Compound, Case, Method, Remark, Result
amorphous Ga-Zn oxide (Ga:Zn = 1:2), "Zn atom (bonded to 5 O; 3.84 Å from the defect) at an O vacancy (charge 0; the missing O was bonded to 1 Ga and 3 Zn; nearest metals Zn at 1.4 Å, Ga at 1.7 Å, Zn at 1.9 Å, Zn at 2.4 Å and Zn at 3.4 Å)", r2SCAN, such values missed their lab check; a learned potential made the glass, ⁶⁷Zn quadrupolar coupling constant C_Q -23.5 MHz; asymmetry parameter of the nuclear quadrupole interaction 0.44
amorphous Ga-Zn oxide (Ga:Zn = 1:1), "Zn atom (bonded to 3 O; to 4 O without the defect; 1.61 Å from the defect) at an O vacancy (charge 0; the missing O was bonded to 1 Ga and 3 Zn; nearest metals Zn at 1.6 Å, Ga at 1.6 Å, Zn at 1.8 Å, Ga at 3.0 Å and Zn at 3.0 Å)", r2SCAN, such values missed their lab check; a learned potential made the glass, ⁶⁷Zn quadrupolar coupling constant C_Q -14.4 MHz; asymmetry parameter of the nuclear quadrupole interaction 0.27
non-crystalline In-Zn oxide of metal composition In:Zn = 1:2, "Zn atom (neighbours O at 1.92, 1.92 and 1.94 Å; nearest metal Zn at 2.86 Å; 2.52 Å from the defect) at an O vacancy (charge +2; the missing O was bonded to 1 In and 3 Zn; nearest metals Zn at 2.0 Å, Zn at 2.1 Å, Zn at 2.5 Å, In at 2.8 Å and In at 2.9 Å)", HSE06 on r2SCAN geometries, such values missed their lab check; a learned potential made the glass; includes a lasting rearrangement of the glass, ⁶⁷Zn quadrupolar coupling constant C_Q 47.1 MHz; asymmetry parameter of the nuclear quadrupole interaction 0.38
non-crystalline In-Zn oxide of metal composition In:Zn = 1:3, "Zn atom (bonded to 4 O; 2.50 Å from the defect) at interstitial H (charge -1; as a hydroxyl; nearest metals Zn at 2.2 Å, Zn at 2.4 Å, Zn at 2.5 Å, Zn at 2.5 Å and Zn at 2.6 Å)", r2SCAN, "such values missed their lab check; a learned potential made the glass; it may ionize in a larger cell; metals trap two of the electrons, and in HSE06 such forms are almost never as stable as charge +1; the sign means little, as η is near 1", ⁶⁷Zn quadrupolar coupling constant C_Q -17.7 MHz; asymmetry parameter of the nuclear quadrupole interaction 0.98
non-crystalline In-Zn oxide of metal composition In:Zn = 1:5, "Zn atom (bonded to 4 O; 3.89 Å from the defect) at interstitial H (charge -1; as H on metal; nearest metals Zn at 1.7 Å, Zn at 1.7 Å, Zn at 1.7 Å, Zn at 3.3 Å and Zn at 3.4 Å)", r2SCAN, such values missed their lab check; a learned potential made the glass; usually not the lowest form at this charge, ⁶⁷Zn quadrupolar coupling constant C_Q -18.3 MHz; asymmetry parameter of the nuclear quadrupole interaction 0.84
amorphous phase of In-Ga-Zn-O with 1:1:2 cation stoichiometry, "Zn atom (bonded to 4 O; 3.22 Å from the defect) at an O vacancy with one H 3.1 Å away (charge -1; as H on metal; the missing O was bonded to 1 In, 1 Ga and 2 Zn; the metals nearest to the vacant site are In at 1.7 Å, In at 2.1 Å, Zn at 2.2 Å, Ga at 2.7 Å and Zn at 3.2 Å)", HSE06 on r2SCAN geometries, "such values missed their lab check; a learned potential made the glass; metals trap two of the electrons, and in HSE06 such forms are almost never as stable as charge +1; includes a lasting rearrangement of the glass", ⁶⁷Zn quadrupolar coupling constant C_Q 14.2 MHz
amorphous phase of In-Ga-Zn-O with 2:1:2 cation stoichiometry, "Zn atom (bonded to 4 O; 3.04 Å from the defect) at an O vacancy holding one H (charge -1; as H on metal; the missing O was bonded to 1 In, 1 Ga and 1 Zn; nearest metals Ga at 1.5 Å, Zn at 1.9 Å, In at 2.0 Å, Zn at 3.4 Å and Zn at 3.7 Å)", HSE06 on r2SCAN geometries, "such values missed their lab check; a learned potential made the glass; it may ionize in a larger cell; metals trap two of the electrons, and in HSE06 such forms are almost never as stable as charge +1", ⁶⁷Zn quadrupolar coupling constant C_Q 15.3 MHz
amorphous phase of In-Ga-Zn-O with 1:1:4 cation stoichiometry, "Zn atom (bonded to 4 O at 1.93 to 2.08 Å), defect-free, quenched sample 5", LAK on r2SCAN geometries, such values missed their lab check; a learned potential made the glass, ⁶⁷Zn quadrupolar coupling constant C_Q -17.2 MHz
amorphous phase of In-Ga-Zn-O with 2:1:3 cation stoichiometry, "Zn atom (bonded to 4 O at 1.88 to 2.09 Å), defect-free, quenched sample 4", LAK on r2SCAN geometries, such values missed their lab check; a learned potential made the glass, ⁶⁷Zn quadrupolar coupling constant C_Q -22.9 MHz
non-crystalline In-Zn oxide of metal composition In:Zn = 2:1, "Zn atom (bonded to 4 O; 3.38 Å from the defect) at interstitial H (charge -1; as a hydroxyl; nearest metals In at 2.2 Å, In at 2.5 Å, Zn at 2.5 Å, In at 2.9 Å and Zn at 3.2 Å)", r2SCAN, "such values missed their lab check; a learned potential made the glass; it may ionize in a larger cell; metals trap two of the electrons, and in HSE06 such forms are almost never as stable as charge +1", ⁶⁷Zn quadrupolar coupling constant C_Q 21.4 MHz; asymmetry parameter of the nuclear quadrupole interaction 0.61
non-crystalline Ga-Zn oxide of metal composition Ga:Zn = 1:5, "Zn atom (bonded to 4 O at 1.95 to 2.02 Å), defect-free, quenched sample 4", r2SCAN with semicore states, such values missed their lab check; a learned potential made the glass, ⁶⁷Zn quadrupolar coupling constant C_Q 16.5 MHz
amorphous phase of In-Ga-Zn-O with 1:4:1 cation stoichiometry, "Zn atom (bonded to 5 O at 1.99 to 2.17 Å), defect-free, quenched sample 7", LAK on r2SCAN geometries, "such values missed their lab check; a learned potential made the glass; the sign means little, as η is near 1", ⁶⁷Zn quadrupolar coupling constant C_Q -9.1 MHz
amorphous phase of In-Ga-Zn-O with 5:1:6 cation stoichiometry, "Zn atom (bonded to 4 O at 1.91 to 2.01 Å) (the higher in coupling of 2 such), defect-free, quenched sample 7", LAK on r2SCAN geometries, such values missed their lab check; a learned potential made the glass, ⁶⁷Zn quadrupolar coupling constant C_Q 21.5 MHz
amorphous phase of In-Ga-Zn-O with 1:3:2 cation stoichiometry, "Zn atom (bonded to 4 O at 1.87 to 2.10 Å), defect-free, quenched sample 6", r2SCAN with semicore states, such values missed their lab check; a learned potential made the glass, ⁶⁷Zn quadrupolar coupling constant C_Q -26.7 MHz
amorphous phase of In-Ga-Zn-O with 1:3:6 cation stoichiometry, "Zn atom (bonded to 4 O; 3.19 Å from the defect) at interstitial H (charge -1; as H on metal; nearest metals Zn at 1.6 Å, Zn at 1.7 Å, Zn at 2.9 Å, Zn at 3.1 Å and Zn at 3.2 Å)", r2SCAN, "such values missed their lab check; a learned potential made the glass; usually not the lowest form at this charge; includes a lasting rearrangement of the glass; the sign means little, as η is near 1", ⁶⁷Zn quadrupolar coupling constant C_Q -17.4 MHz; asymmetry parameter of the nuclear quadrupole interaction 0.91
amorphous In-Ga-Zn oxide (In:Ga:Zn = 5:1:3), "Zn atom (bonded to 5 O; 3.93 Å from the defect) at an O vacancy holding one H (charge -1; as H on metal; the missing O was bonded to 3 In and 1 Zn; nearest metals In at 2.0 Å, In at 2.0 Å, Zn at 2.3 Å, In at 2.5 Å and In at 3.7 Å)", HSE06 on r2SCAN geometries, "such values missed their lab check; a learned potential made the glass; it may ionize in a larger cell; metals trap two of the electrons, and in HSE06 such forms are almost never as stable as charge +1", ⁶⁷Zn quadrupolar coupling constant C_Q 16.9 MHz
amorphous phase of In-Ga-Zn-O with 10:1:1 cation stoichiometry, "Zn atom (bonded to 4 O; 3.78 Å from the defect) at an O vacancy with one H 2.5 Å away (charge -1; as H on metal; the missing O was bonded to 3 In and 1 Ga; the metals nearest to the vacant site are Ga at 1.6 Å, In at 2.1 Å, In at 2.2 Å, In at 2.4 Å and In at 3.6 Å)", HSE06 on r2SCAN geometries, "such values missed their lab check; a learned potential made the glass; the structure isn't a minimum in HSE06; metals trap two of the electrons, and in HSE06 such forms are almost never as stable as charge +1", ⁶⁷Zn quadrupolar coupling constant C_Q 27.6 MHz
amorphous Ga-Zn oxide (Ga:Zn = 2:1), "Zn atom (neighbours O at 1.93, 1.94, 1.99 and 2.05 Å; nearest metal Zn at 2.68 Å; 2.5 Å from the defect) at interstitial H (charge +1; as a hydroxyl; nearest metals Ga at 2.4 Å, Zn at 2.5 Å, Ga at 2.6 Å, Ga at 3.0 Å and Ga at 3.1 Å)", HSE06 on r2SCAN geometries, "such values missed their lab check; a learned potential made the glass; the sign means little, as η is near 1", ⁶⁷Zn quadrupolar coupling constant C_Q -18.8 MHz; asymmetry parameter of the nuclear quadrupole interaction 0.87
amorphous phase of In-Ga-Zn-O with 2:3:1 cation stoichiometry, "Zn atom (bonded to 4 O at 1.91 to 1.97 Å), defect-free, quenched sample 7", r2SCAN with semicore states, "such values missed their lab check; a learned potential made the glass; the sign means little, as η is near 1", ⁶⁷Zn quadrupolar coupling constant C_Q -15.7 MHz
amorphous InGaZnO4 of low density (4.75 g/cm³), "Zn atom (with a share of the trapped electrons; neighbours O at 1.97, 2.06 and 2.10 Å; nearest metal Ga at 2.45 Å; 2.72 Å from the defect) at interstitial H (charge -1; as a hydroxyl; nearest metals Zn at 2.6 Å, Zn at 2.7 Å, In at 3.0 Å, Ga at 3.5 Å and In at 3.8 Å)", r2SCAN, "such values missed their lab check; a learned potential made the glass; the structure isn't a minimum in HSE06; metals trap two of the electrons, and in HSE06 such forms are almost never as stable as charge +1; includes a lasting rearrangement of the glass", ⁶⁷Zn quadrupolar coupling constant C_Q 24.0 MHz; asymmetry parameter of the nuclear quadrupole interaction 0.70
non-crystalline In-Zn oxide of metal composition In:Zn = 5:1, "Zn atom (bonded to 5 O; 2.78 Å from the defect) at interstitial H (charge +1; as a hydroxyl; nearest metals In at 2.4 Å, In at 2.6 Å, Zn at 2.8 Å, In at 2.8 Å and In at 2.8 Å)", LAK on r2SCAN geometries, "such values missed their lab check; a learned potential made the glass; the sign means little, as η is near 1", ⁶⁷Zn quadrupolar coupling constant C_Q 26.4 MHz